r2SCAN run on Mn3ScGe2 (P63/mmc) finished: reflectance at 450 nm = 43 %, reflectance at 550 nm = 47 %, reflectance at 633 nm = 48 %, reflectance at 650 nm = 49 %
r²SCAN+rVV10 run on Y3LaSe4 (P63/mmc) finished: reflectance at 450 nm = 13 %, reflectance at 550 nm = 47 %, reflectance at 633 nm = 68 %, reflectance at 650 nm = 70 %
r2SCAN run on BiIn2Pd6 (P-62m) finished: reflectance at 450 nm = 51 %, reflectance at 550 nm = 60 %, reflectance at 633 nm = 61 %, reflectance at 650 nm = 61 %
r2SCAN run on Au8Cu2Ge (Immm) finished: reflectance at 450 nm = 54 %, reflectance at 550 nm = 67 %, reflectance at 633 nm = 71 %, reflectance at 650 nm = 72 %
r2SCAN run on CuGaAl4 (I41/amd) finished: reflectance at 450 nm = 76 %, reflectance at 550 nm = 65 %, reflectance at 633 nm = 52 %, reflectance at 650 nm = 50 %
r2SCAN run on La4CO2S (P2/m) finished: reflectance at 450 nm = 17 %, reflectance at 550 nm = 18 %, reflectance at 633 nm = 30 %, reflectance at 650 nm = 31 %
r2SCAN run on Ba2AuGa3Ge4 (P-4m2) finished: reflectance at 450 nm = 55 %, reflectance at 550 nm = 56 %, reflectance at 633 nm = 55 %, reflectance at 650 nm = 55 %
r2SCAN run on CmO2 (Fm-3m) finished: reflectance at 450 nm = 9 %, reflectance at 550 nm = 16 %, reflectance at 633 nm = 17 %, reflectance at 650 nm = 17 %